DFT results

Q: What does r2SCAN+rVV10 give for Ag2BeSiTe4 [No. 82]?
A: The least Grüneisen parameter of a zone-centre line above 50 cm⁻¹ is 0.49, the highest zone-centre line's Grüneisen parameter is 1.76, the highest Raman-active line's slope with pressure is 14.66 cm⁻¹ per GPa, the highest zone-centre line's slope with pressure is 14.66 cm⁻¹ per GPa, the highest vibration at Γ, without the longitudinal shift is 438 cm⁻¹ and the bulk modulus under hydrostatic pressure is 53 GPa.

Task: estimate the r2SCAN+rVV10 result for AlGe2As [No. 122].
Answer: least Grüneisen parameter of a zone-centre line above 50 cm⁻¹ -1.83, highest zone-centre line's Grüneisen parameter 1.07, highest Raman-active line's slope with pressure 5.93 cm⁻¹ per GPa, highest zone-centre line's slope with pressure 5.93 cm⁻¹ per GPa, highest vibration at Γ, without the longitudinal shift 373 cm⁻¹ and bulk modulus under hydrostatic pressure 68 GPa

Q: What does r²SCAN give for NdIrGe [No. 62]?
A: The least Grüneisen parameter of a zone-centre line above 50 cm⁻¹ is -1.31, the highest zone-centre line's Grüneisen parameter is 1.61, the highest zone-centre line's slope with pressure is 2.54 cm⁻¹ per GPa, the highest vibration at Γ, without the longitudinal shift is 205 cm⁻¹, the highest Raman-active line's slope with pressure is 2.54 cm⁻¹ per GPa and the bulk modulus under hydrostatic pressure is 130 GPa.

Q: What does r²SCAN give for 2H delafossite YCuO2?
A: The least Grüneisen parameter of a zone-centre line above 50 cm⁻¹ is -0.46, the highest zone-centre line's Grüneisen parameter is 1.13, the highest zone-centre line's slope with pressure is 6.67 cm⁻¹ per GPa, the highest vibration at Γ, without the longitudinal shift is 731 cm⁻¹, the slope with pressure of the highest Raman-active line is 6.13 cm⁻¹ per GPa and the bulk modulus under hydrostatic pressure is 124 GPa.

Q: What does r²SCAN give for Ti2ZnGe3 [No. 38]?
A: The least Grüneisen parameter of a zone-centre line above 50 cm⁻¹ is 1.36, the highest zone-centre line's Grüneisen parameter is 1.51, the highest zone-centre line's slope with pressure is 4.04 cm⁻¹ per GPa, the highest vibration at Γ, without the longitudinal shift is 310 cm⁻¹, the highest Raman-active line's slope with pressure is 4.04 cm⁻¹ per GPa and the bulk modulus under hydrostatic pressure is 116 GPa.

Task: estimate the r²SCAN result for LaNb2Ge2 [No. 139].
Answer: least Grüneisen parameter of a zone-centre line above 50 cm⁻¹ 1.26, highest zone-centre line's Grüneisen parameter 1.51, highest zone-centre line's slope with pressure 3.27 cm⁻¹ per GPa, highest vibration at Γ, without the longitudinal shift 256 cm⁻¹, highest Raman-active line's slope with pressure 3.27 cm⁻¹ per GPa and bulk modulus under hydrostatic pressure 119 GPa